| Compound | Case | Theory | Remark | E<sub>TS</sub>(covered) − E<sub>TS</sub>(clean), both relative to the gas phase [eV] |
|---|---|---|---|---|
| surface reaction (CH3)2NNH2(ads) + O(ads) → CH3N(CH2)NH2(ads) + OH(ads) on Mo(110) bearing 10.7 preadsorbed O per nm² | A = 1.12 nm² | optB88-vdW//rev-vdW-DF2 | the same calculation in rev-vdW-DF2 missed its lab check on clean surfaces' barriers; the layer has a lower arrangement that the search missed; the layer rearranges into a higher form than its reference, and a lower one may exist | 1.01 |
| the reaction IrCp(CO)2* + O* → Ir(cyclo[CCHCHCHCH])(CO)2* + OH* on Ir(111) precovered with 5.0 O per nm² | 1.61 nm² cell | rev-vdW-DF2 | this method missed its lab check on clean surfaces' barriers; the clean surface's cell may differ in width | 0.82 |